{"formula": "YbHgSn", "sg": "P6_3mc, hexagonal", "xc": "r2SCAN + spin-orbit coupling", "remark": "The undoped crystal's own electrons and holes change the coefficient by 10 μV/K or more up to 10²¹ per cm³ at 300 K, up to 10²¹ at 600 K and up to 10²¹ at 900 K, and the second set's often at heavier doping and lower temperature too. Those values, of which some even have their sign reversed, hang on the overlap, and on giving electrons and holes the same relaxation time. r2SCAN can close a real gap", "σ_a/τ (undoped, 300 K) [×10¹⁸ per Ω m s]": 98, "σ_a/τ (undoped, 600 K) [×10¹⁸ per Ω m s]": 150, "σ_a/τ (undoped, 900 K) [×10¹⁸ per Ω m s]": 200, "ratio of c-axis electrical conductivity to relaxation time at 300 K without doping [×10¹⁸ per Ω m s]": 33, "ratio of c-axis electrical conductivity to relaxation time at 600 K without doping [×10¹⁸ per Ω m s]": 49, "ratio of c-axis electrical conductivity to relaxation time at 900 K without doping [×10¹⁸ per Ω m s]": 70}
{"formula": "BaCr2O4", "sg": "Pmmn, orthorhombic", "case": "at T = 300 K", "xc": "r2SCAN+U", "median mean free path of heat carriers [nm]": 25, "median speed of heat-carrying phonons [km s⁻¹]": 3.7, "median lifetime of heat-carrying phonons [ps]": 6.0}